Calculated properties

wurtzite GaN doped with 4.17% Sb on the cation sites (fully relaxed Ga46Sb2N48 supercell, one special quasi-random structure) was studied in r2SCAN meta-GGA (remark: the same calculation in r2SCAN+rVV10 missed its lab check), where its optical permittivity perpendicular to c equals 5.77 and its optical permittivity along c equals 5.96.
Within r2SCAN meta-GGA, wurtzite GaN doped with 16.7% Sc on the cation sites (fully relaxed Ga40Sc8N48 supercell, one special quasi-random structure) (remark: the same calculation in r2SCAN+rVV10 missed its lab check) is found to have an optical permittivity perpendicular to c of 5.58 and an optical permittivity along c of 5.73.